Simulation summary

| Compound | System | Theory | Remark | ETS − E(separated reactants) [eV] | Energy barrier with respect to the adsorbed state [eV] |
|---|---|---|---|---|---|
| amorphous HfO2 surface bearing 6.7 OH groups per nm² | reaction [C4H9S]* + HfCp(NMe2)3 → NMe2* + [C4H9S]Hf(C5H5)(NMe2)2 (HfCp(NMe2)3 = (cyclopentadienyl)tris(dimethylamido)hafnium) at a full inhibitor layer of butanethiol (bound by BuSH + OH* → C4H9S* + H2O; 3.3 per nm²), 1.19 nm² supercell | rev-vdW-DF2//r2SCAN+rVV10 | not checked against measurements; from a constrained structure, not a true saddle; one patch of a glass that a learned potential made | 0.77 | 1.50 |